reaction Co(EtCp)2(g) + 2 SiCl4(g) + 9 H2(g) → CoSi2(s) + 7 C2H4(g) + 8 HCl(g) by ωB97M(2) with measured sublimation enthalpies and rev-vdW-DF2's formation energy of the solid (remark: the same calculation in ωB97M-V missed its lab check) => enthalpy change of the reaction at 298 K 7.85 eV
reaction Ti(N(CH3)2)2Cl2(g) + 2 SiHCl3(g) + 2 H2(g) → TiSi2(s) + 2 CH3NCH2(g) + 8 HCl(g) by ωB97M(2) with measured sublimation enthalpies and rev-vdW-DF2's formation energy of the solid (remark: the same calculation in ωB97M-V missed its lab check) => enthalpy change of the reaction at 298 K 8.20 eV
reaction 3/2 [RhCl(CO)2]2(g) + 8 SiH2I2(g) → Rh3Si4(s) + 4 SiI4(g) + 6 CO(g) + 13/2 H2(g) + 3 HCl(g) by ωB97M(2) with measured sublimation enthalpies and rev-vdW-DF2's formation energy of the solid (remark: the same calculation in ωB97M-V missed its lab check) => enthalpy change of the reaction at 298 K -2.07 eV
reaction Rh(MeCp)(chd)(g) + 33/4 CH3OH(g) → Rh(s) + 33/4 CO(g) + 12 CH4(g), chd: 1,3-cyclohexadiene by ωB97M-V with measured sublimation enthalpies (remark: this method missed its lab check) => enthalpy change of the reaction at 298 K -3.88 eV
reaction Ni(tmeda)Cl2(g) + CH3CH2OH(g) → Ni(s) + tmeda(g) + CH3CHO(g) + 2 HCl(g), tmeda: tetramethylethylenediamine by ωB97M(2) with measured sublimation enthalpies (remark: the same calculation in ωB97M-V missed its lab check) => enthalpy change of the reaction at 298 K 2.19 eV
reaction 1/2 [Al(N(CH3)2)3]2(g) + NiCp(NO)(g) → NiAl(s) + CpH(g) + 3 CH3NCH2(g) + 1/2 N2(g) + H2O(g) by ωB97M-V with measured sublimation enthalpies and rev-vdW-DF2's formation energy of the solid (remark: this method missed its lab check) => enthalpy change of the reaction at 298 K 0.01 eV
reaction 1/3 [CuCl]3(g) + 1/2 H2O(g) → Cu(s) + 1/4 O2(g) + HCl(g) by CCSD(T) with measured sublimation enthalpies => enthalpy change of the reaction at 298 K 1.36 eV
reaction Ir(MeCp)(chd)(g) + 41/3 O2(g) → Ir(s) + 12 CO2(g) + 25/6 H2(g) + 10/3 H2O(g), chd: 1,3-cyclohexadiene by ωB97M-V with measured sublimation enthalpies (remark: this method missed its lab check) => enthalpy change of the reaction at 298 K -58.11 eV
reaction MoCp2Cl2(g) + 5/4 (CH3)2NNH2(g) → Mo(s) + 7/4 CpH(g) + 5/4 CH3NCH2(g) + 5/4 HCN(g) + 2 HCl(g) by ωB97M(2) with measured sublimation enthalpies (remark: the same calculation in ωB97M-V missed its lab check) => enthalpy change of the reaction at 298 K 2.66 eV
deposition of TiSi(s) from TiCl4(g) and 3 SiH3N(CH3)2(g), releasing 3 CH3NCH2(g), 2 SiCl2(g) and 6 H2(g) by ωB97M(2) with measured sublimation enthalpies and rev-vdW-DF2's formation energy of the solid (remark: the same calculation in ωB97M-V missed its lab check) => enthalpy change of the reaction at 298 K 6.55 eV
the reaction 5 MoCl5(g) + 37 SiHCl3(g) → Mo5Si3(s) + 34 SiCl4(g) + 37/2 H2(g) by ωB97M(2) with measured sublimation enthalpies and rev-vdW-DF2's formation energy of the solid (remark: the same calculation in ωB97M-V missed its lab check) => enthalpy change of the reaction at 298 K -25.17 eV
reaction Cu(hfac)2(g) + 2 [Al(CH3)2Cl]2(g) + 21/2 H2(g) → CuAl(s) + Al(hfac)(CH3)2(g) + 2 Al(CH3)Cl2(g) + CH3CCH(g) + C2H4(g) + 4 CH4(g) + 2 H2O(g) + 6 HF(g), hfac: hexafluoroacetylacetonate by ωB97M(2) with measured sublimation enthalpies and rev-vdW-DF2's formation energy of the solid (remark: the same calculation in ωB97M-V missed its lab check) => enthalpy change of the reaction at 298 K -5.38 eV
reaction Co(acac)2(g) + BH3(g) → Co(s) + BH2OC(CH3)(CHC(CH3)(O))(g) + 2 C2H4(g) + CO2(g), acac: acetylacetonate by ωB97M(2) with measured sublimation enthalpies (remark: the same calculation in ωB97M-V missed its lab check) => enthalpy change of the reaction at 298 K -0.74 eV
the reaction 5 Ti(C6H6)2(g) + 3 SiCl4(g) + 6 H2(g) → Ti5Si3(s) + 10 C6H6(g) + 12 HCl(g) by ωB97M(2) with measured sublimation enthalpies and rev-vdW-DF2's formation energy of the solid (remark: the same calculation in ωB97M-V missed its lab check) => enthalpy change of the reaction at 298 K 2.53 eV
the reaction 1/2 [Cu(Me-amd)]2(g) + 7/2 [AlH(CH3)2]2(g) → CuAl2(s) + Al(Me-amd)(CH3)2(g) + 4 Al(CH3)3(g) + 7/2 H2(g), Me-amd: N,N'-dimethylacetamidinate by ωB97M(2) with measured sublimation enthalpies and rev-vdW-DF2's formation energy of the solid (remark: the same calculation in ωB97M-V missed its lab check) => enthalpy change of the reaction at 298 K 0.06 eV
reaction Ni(CH2CHCH2)Cp(g) + 2 SiH4(g) → NiSi2(s) + CpH(g) + 3/2 C2H2(g) + 9/2 H2(g) by CCSD(T) with measured sublimation enthalpies and rev-vdW-DF2's formation energy of the solid => enthalpy change of the reaction at 298 K 1.27 eV
reaction WH2Cp2(g) → W(s) + 5/3 CHCCHCHCCH(g) + 8/3 H2(g) by ωB97M(2) with measured sublimation enthalpies (remark: the same calculation in ωB97M-V missed its lab check) => enthalpy change of the reaction at 298 K 7.13 eV